First-principles data

formula, symmetry, case, theory, remark, result
AgZnAsO₄, I4̄, fluorine replacing oxygen, HSE06 hybrid DFT, -, charge-state transition level (1−/1+) referenced to the VBM 2.22 eV; charge-state transition level (1−/1+) under the CBM 0.59 eV
low quartz (silicon dioxide), -, zirconium replacing silicon paired with a silicon vacancy, HSE06 hybrid DFT, Zr_Si–v_Si(-2) can rearrange into a lower defect; Zr_Si–v_Si(-2) may not be converged; Zr_Si–v_Si can rearrange into a lower defect, charge-state transition level (2−/1−) referenced to the VBM 5.92 eV; charge-state transition level (2−/1−) under the CBM 1.86 eV
double perovskite Ba₂YSbO₆, Fm3̄m, yttrium on the antimony site, HSE06 hybrid DFT, -, charge-state transition level (2−/0) referenced to the VBM 1.11 eV; charge-state transition level (2−/0) under the CBM 4.61 eV
B₂CS, I4̄2d, boron vacancy, HSE06 hybrid DFT, -, charge-state transition level (0/1+) referenced to the VBM 0.05 eV; charge-state transition level (0/1+) under the CBM 2.17 eV; charge-state transition level (1−/0) referenced to the VBM 0.56 eV; charge-state transition level (1−/0) under the CBM 1.66 eV